When PbCdO<sub>2</sub> (P3<sub>1</sub>21) is calculated with HSE06, the calculated energy gap is 2.08 eV.

We ran HSE06 on Mg2TiO4 (I4/mmm) and found that its calculated energy gap is 2.93 eV.

We ran r2SCAN on NaMg<sub>2</sub>AlS<sub>4</sub> (I-42m) and found that its calculated energy gap is 4.03 eV.

We ran evGW0 on RbReO<sub>4</sub> (I4<sub>1</sub>/a) and found that its calculated energy gap is 7.82 eV.

When UCu2Ge2 (I4/mmm) is calculated with r2SCAN, the calculated energy gap is 0.00 eV. Measurements on UCu2Ge2 (I4/mmm) find a band gap of 0 eV (ThCr2Si2 type, a metal, no gap).

When Ba2YCu3O8 (P4/mmm) is calculated with r2SCAN, the calculated energy gap is 0.00 eV.

When SrCu<sub>2</sub>SiSe<sub>4</sub> (Ama2) is calculated with PBE, the calculated energy gap is 1.07 eV.

When NaY2CuS4 (R3m) is calculated with HSE06, the calculated energy gap is 2.38 eV.

When matlockite-type BaClF (P4/nmm) is calculated with HSE06, the calculated energy gap is 6.81 eV.

We ran r2SCANh on BaSrCaP<sub>2</sub> (P3m1) and found that its calculated energy gap is 2.23 eV.

We ran HSE06 on Li<sub>2</sub>SnF<sub>6</sub> (P-31m) and found that its calculated energy gap is 7.88 eV.

When δ-CsPbI<sub>3</sub> (Pnma) is calculated with r2SCAN+rVV10, the calculated energy gap is 2.83 eV.

We ran HSE06 on Ba2ZrO3(O2) (Cm) and found that its calculated energy gap is 4.25 eV.

We ran rev-vdW-DF2 on KAs4O6Br (P6/mmm) and found that its calculated energy gap is 2.95 eV.

We ran HSE06 on CsKTeBr4 (Pmmm) and found that its calculated energy gap is 2.00 eV.

When RbTa(BO<sub>3</sub>)<sub>2</sub> (R-3c) is calculated with r2SCAN, the calculated energy gap is 3.43 eV.

When GdAgGe (P-62m) is calculated with r2SCAN+rVV10, the calculated energy gap is 0.00 eV.

We ran HSE06 on K<sub>2</sub>NaSbF<sub>6</sub> (Fm-3m) and found that its calculated energy gap is 5.25 eV.

When NaIO<sub>4</sub> (P3<sub>1</sub>21) is calculated with PBE, the calculated energy gap is 2.70 eV.

We ran HSE06 on β-AgVO<sub>3</sub> (Cm) and found that its calculated energy gap is 2.85 eV.

When TlAsS<sub>2</sub> (P1) (no spin) is calculated with r2SCAN+rVV10, the calculated energy gap is 1.38 eV. Experiment gives TlAsS2 (lorandite, P21/c) a band gap of 1.8 eV.

We ran r2SCANh on defect chalcopyrite ZnGa<sub>2</sub>Se<sub>4</sub> and found that its calculated energy gap is 2.63 eV. When it is measured, the band gap is 2.2 eV (defect chalcopyrite, 298 K, approximate).

We ran HSEsol on defect chalcopyrite ZnGa<sub>2</sub>S<sub>4</sub> (I-4) and found that its calculated energy gap is 3.53 eV.

We ran HSE06 on CuHfNS (R-3m) and found that its calculated energy gap is 1.84 eV.